Computed values

SrZnCdF6 (space group P312), +2% biaxial strain in the (0001) plane, other dimensions held by r2SCAN => theoretical electronic band gap 4.76 eV
Ta4Pt (space group C2/m) by PET-OMat-S (machine-learned potential) => E_form -0.21 eV atom⁻¹
Zr5VN6 (space group P-3m1) by r2SCAN+rVV10 (remark: not the ground state; doubtful) => E_form -1.86 eV atom⁻¹
Zr2Si2TeSe (space group P4mm), +2% biaxial strain in the (110) plane by PBEsol => volume 20.2 Å^3/atom
Sr4AgAs (space group P2/m), on the lattice of Ba4AgAs by rVV10 => electronic density of states near the Fermi level (within about 0.2 eV) 0.770 states/eV per atom
RbHS (space group P21/m), -1.5% biaxial strain in the (010) plane by r2SCAN => lattice parameter a 4.518 Å, length of lattice vector b 5.211 Å, lattice constant c 6.795 Å, mass per unit volume 2.511 g/cm^3, mean nearest-neighbour distance 1.918 Å, d_min(S–first shell) 1.344 Å
AlIn3Si2S2 (space group C2) by r2SCAN => E_form -0.33 eV atom⁻¹
LaCl2Br (space group R-3m) by r2SCAN+rVV10 => E_form -2.57 eV atom⁻¹
Ti2Pt (space group I4/mmm) by PBEsol => compression modulus 177 GPa
Ir4As4Se3S (space group R3) by PBEsol (remark: without LO-TO splitting) => highest optical phonon frequency at Γ 347 cm^-1
Ag5Al (space group P4/mmm), +1.5% uniaxial strain along [100] by r2SCAN => volume 17.0 Å^3/atom
AlCl3 (space group R-3), at 3 GPa by HSE06+D3 => theoretical minimum direct energy gap 6.992 eV
Cs3La2ScS6 (space group Cm) by PBEsol => relative permittivity ε_r (electronic contribution, averaged over directions) 5.337, n_∞ (orientational average) 2.310
Ba10LaEu (space group I4/mmm) by PBEsol => magnetic moment per atom 0.60 μ_B/atom
PbB2SnO6 (space group R-3), +3% uniaxial strain along [0001] by PBEsol => minimum optical phonon frequency ω_min at the Γ point (imaginary modes negative) 80.34 cm^-1, relative permittivity ε_r (electronic contribution, averaged over directions) 4.022, n_∞ (orientational average) 2.006, Δn (n_e − n_o) -0.079
InNiSn (space group F-43m) by r2SCAN => bulk resistivity at room temperature 6.2 μΩ cm